NiCu3 (space group P-6m2) by PBEsol → net spin moment 0.00 Bohr magnetons per atom
HfTi2VO8, film, in (001) orientation,, approximately 10 Å thick, indexed in the unit cell of the ordered structure by HSE06 → net spin moment 0.08 Bohr magnetons per atom
EuZn2Si2 (space group Fmmm) by HSE06 → net spin moment 1.40 Bohr magnetons per atom
Sc5CoNi4 (space group P4/mmm), (110) surface, 6.6 Å film by r²SCAN → net spin moment 0.05 Bohr magnetons per atom
BaIrSbO6 (space group P312), (11-20) surface, 8.0 Å film by HISS → net spin moment 0.07 Bohr magnetons per atom
LaGd3Cd12 (space group P-6m2) by r²SCAN → net spin moment 1.40 Bohr magnetons per atom
MnCu2Zn6 (space group C2/m) by r²SCAN (remark: not the ground state) → net spin moment 0.42 Bohr magnetons per atom
FeCo8Ni3 (space group P-31m) by PBEsol → net spin moment 1.45 Bohr magnetons per atom
(100) BaMn2Bi2 surface (space group I4/mmm), 9.1 Å thick by HSE12 (remark: not the ground state) → net spin moment 1.88 Bohr magnetons per atom
(11-20) La2FePdO6 surface (space group R-3), 11.3 Å thick by r2SCAN+rVV10 (remark: not the ground state) → net spin moment 0.40 Bohr magnetons per atom
(11-20) FePt2Au surface (space group R-3m), 8.3 Å thick by PBEsol → net spin moment 0.94 Bohr magnetons per atom
Fe3Ni (space group Immm) by PBEsol → net spin moment 2.11 Bohr magnetons per atom
(100) TlCuBiCl6 surface (space group C2), 10.4 Å thick by HSE06 → net spin moment 0.11 Bohr magnetons per atom
La5P4As, film, in (001) orientation,, around 11 Å thick, {110} surface in the parent cubic setting, substitutional Ce on the outermost La sites by HSE06 → net spin moment 0.20 Bohr magnetons per atom
(010) V5Mn6Ge surface (space group Cmmm), 18.1 Å thick by PBEsol (remark: doubtful) → net spin moment 0.11 Bohr magnetons per atom
(110) FeCoNi3 surface (space group I4mm), 3.5 Å thick by HISS (remark: doubtful: the cells may be in different spin or electronic states, so their differences needn't come from the stated change) → net spin moment 1.60 Bohr magnetons per atom
Mn2FeAl3 (space group P4/mmm) by vdW-DF → net spin moment 0.69 Bohr magnetons per atom
(100) CdVO3 surface (space group Pnma), 7.1 Å thick by HSE06 → net spin moment 0.20 Bohr magnetons per atom
(100) Zr2VN2 surface (space group C2/m), 9.0 Å thick by MS-PBEl → net spin moment 0.31 Bohr magnetons per atom
Ti3RhPt2, film, in (110) orientation,, thickness ≈ 8 Å, indexed as {110} in the underlying tetragonal cell, Pd substituted for the outermost Pt by HISS (remark: doubtful) → net spin moment 0.63 Bohr magnetons per atom
(001) PdNi surface (space group C2/m), 8.6 Å thick by WC → net spin moment 0.54 Bohr magnetons per atom
manganese disulphide (space group P-3m1), isolated sheet, layer count 3 by rVV10 → net spin moment 0.98 Bohr magnetons per atom
(110) CoNiZnGe surface (space group F-43m), 8.1 Å thick by r2SCAN+rVV10 → net spin moment 0.36 Bohr magnetons per atom
(110) Fe4Al3Si surface (space group P4/mmm), 7.9 Å thick by r²SCAN → net spin moment 0.67 Bohr magnetons per atom